Formula, Symmetry, Case, Theory, Remark, Result
UCoGa5, "P4/mmm, No. 123", -, DFT-LDA, -, average DOS within approximately ±0.4 eV of the Fermi level 0.895 states/eV per atom
cubic dititanium carbide, -, -, r²SCAN, -, average DOS within approximately ±0.4 eV of the Fermi level 0.495 states/eV per atom
Zr4NiSi4, "C2/m, No. 12", "neutral Si vacancy (V_{Si}) (9-fold site), 27-atom host supercell", GGA-PBEsol, "doubtful: the average over energy may be far from the value at the Fermi level itself, and can even change the other way", average DOS within approximately ±0.4 eV of the Fermi level 0.581 states/eV per atom
PtAu15, "P-6m2, No. 187", "neutral Au vacancy (V_{Au}) (site 3 of 5), 32-atom host supercell", HSE, -, average DOS within approximately ±0.4 eV of the Fermi level 0.271 states/eV per atom
SrLa2Bi9, P4/mmm, "Ge substituting for Bi (site 2 of 4), 1 in 18", optB86b-vdW, -, average DOS within approximately ±0.4 eV of the Fermi level 0.561 states/eV per atom
GdRu3B2, "P6/mmm, No. 191", -, r²SCAN, -, average DOS within approximately ±0.4 eV of the Fermi level 0.622 states/eV per atom; spin polarization P close to the Fermi level 15.83 %; highest spin moment of any atom 6.867 μB
Ta4CoP, "I422, No. 97", -, GGA-PBEsol, -, average DOS within approximately ±0.4 eV of the Fermi level 0.664 states/eV per atom
NbMo3S2Se6, "P3m1, No. 156", "neutral S vacancy (V_{S}) (site 1 of 2), 36-atom host supercell", vdW-DF-cx, -, average DOS within approximately ±0.4 eV of the Fermi level 0.302 states/eV per atom
SrZrCu10, "Pmmm, No. 47", "Zn substituting for Cu (Zn_{Cu}) (site 2 of 5), substitution level 1/20", HSE12, -, average DOS within approximately ±0.4 eV of the Fermi level 0.364 states/eV per atom
ordered CSi0.5Ge2.5, "Pm, No. 6", -, BEEF-vdW, -, average DOS within approximately ±0.4 eV of the Fermi level 0.065 states/eV per atom; ΔH_mix relative to CSi3 (Pmmn) and CGe3 (Pmmn) 5.945 meV per atom
Mn4AlGe, "Pmc2_1, No. 26", "neutral Mn antisite on the Al site (Mn_{Al}), 24-atom host supercell", HSE, -, average DOS within approximately ±0.4 eV of the Fermi level 0.410 states/eV per atom; spin polarization P close to the Fermi level -37.21 %; net magnetic moment of the simulation cell (spin only) 63.75 μB; highest spin moment of any atom 3.943 μB
Y3MnAl3Si2, "P-62m, No. 189", -, DFT-LDA, not the ground state, average DOS within approximately ±0.4 eV of the Fermi level 0.536 states/eV per atom; spin polarization P close to the Fermi level -46.90 %; highest spin moment of any atom 1.721 μB; magneto-crystalline anisotropy energy per atom (positive values indicate an easy axis) -0.033 meV per atom; MAE density (easy axis if positive) -0.294 MJ/m³; mL (most magnetic element) 0.042 μB
YbCoIn5, "P4/mmm, No. 123", "Pb substituting for In (Pb_{In}) (12-fold site), substitution level 1/20", r²SCAN, "doubtful: the average over energy may be far from the value at the Fermi level itself, and can even change the other way", average DOS within approximately ±0.4 eV of the Fermi level 1.277 states/eV per atom
CaRh4P3, "P4/mmm, No. 123", "neutral Rh vacancy (V_{Rh}), 32-atom host supercell", GGA-PBEsol, -, average DOS within approximately ±0.4 eV of the Fermi level 0.390 states/eV per atom
In4NP2As, "Pmm2, No. 25", "neutral In vacancy (V_{In}) (next to 2 As and 2 P), 32-atom host supercell", r2SCAN+SOC, -, average DOS within approximately ±0.4 eV of the Fermi level 0.247 states/eV per atom
Ca2Pd7GaP3, "I-4m2, No. 119", "neutral Ca antisite on the Pd site (Ca_{Pd}) (site 3 of 4), 26-atom host supercell", r²SCAN, -, average DOS within approximately ±0.4 eV of the Fermi level 0.378 states/eV per atom
Ce4Rh12Si, "Im-3m, No. 229", "neutral Rh vacancy (V_{Rh}) (9-fold site), 34-atom host supercell", N12, -, average DOS within approximately ±0.4 eV of the Fermi level 1.256 states/eV per atom
RbPd2F5, Imma, "neutral Pd vacancy (4-fold site), 32-atom cell", optB88-vdW, -, average DOS within approximately ±0.4 eV of the Fermi level 0.353 states/eV per atom
Ti3Ni4, "R-3, No. 148", "Ta substituting for Ti (Ta_{Ti}), substitution level 1/12", MGGAC, -, average DOS within approximately ±0.4 eV of the Fermi level 0.793 states/eV per atom
Ca3Zn8In3, "C2/m, No. 12", "Cd substituting for In (Cd_{In}) (8-fold site), substitution level 1/6", HSE, -, average DOS within approximately ±0.4 eV of the Fermi level 0.320 states/eV per atom
SrRhCoSi2, I-4m2, -, AM05, -, average DOS within approximately ±0.4 eV of the Fermi level 0.481 states/eV per atom
Fe2Co19Pd9, "P321, No. 150", distant dopant pair, BEEF-vdW, -, average DOS within approximately ±0.4 eV of the Fermi level 1.004 states/eV per atom; spin polarization P close to the Fermi level -68.75 %; net magnetic moment of the simulation cell (spin only) 40.93 μB; highest spin moment of any atom 2.944 μB
AgCu6, "I4/mmm, No. 139", -, r²SCAN, -, average DOS within approximately ±0.4 eV of the Fermi level 0.281 states/eV per atom
Fe3Co3Pt2Ni2, "Pm, No. 6", "Cu substituting for Pt (Cu_{Pt}) (14-fold site), substitution level 1/6", GGA-PBEsol, -, average DOS within approximately ±0.4 eV of the Fermi level 0.953 states/eV per atom; spin polarization P close to the Fermi level -47.74 %; net magnetic moment of the simulation cell (spin only) 45.28 μB; highest spin moment of any atom 2.800 μB